According to PBE+D3(BJ), VCl2 (C2/m) ((001)-plane biaxial strain: -3%) has a lattice constant a of 5.651 Å, a lattice constant b of 3.473 Å, a lattice constant c of 5.962 Å, a density of 3.461 g/cm³, a mean distance to the nearest neighbour of 2.430 Å and a shortest distance from V to its first shell of neighbours of 2.430 Å. Measurements on unstrained VCl2 (P-3m1) find a density of 3.09 g/cm³ (293 K).

At the PW91 level, SiC (P-6m2) (remark: doubtful: it includes the strain energy of another functional's geometry) shows an energy relative to the R3m structure of 1345 meV/atom.